First-principles data

At the r2SCAN meta-GGA level, cubic BaSnO3 (Pm-3m) shows a net magnetic moment of 0.00 μB per atom.
At the r2SCAN meta-GGA level, MgCr2O4 (Fd-3m) shows a net magnetic moment of 0.00 μB per atom.
At the HSE06 hybrid DFT level, Ruddlesden-Popper strontium orthostannate (I4/mmm, No. 139) shows a net magnetic moment of 0.00 μB per atom.
At the r²SCAN+U level, tetragonal VTaO4 (I4_1md, No. 109) shows a net magnetic moment of 0.33 μB per atom.